Computed values

TiHfSiGe(010) surface [Pm, monoclinic] (film thickness 16.5 Å) was studied in MACE-MPA-0 (machine-learned potential), where its surface energy equals 1.66 J/m².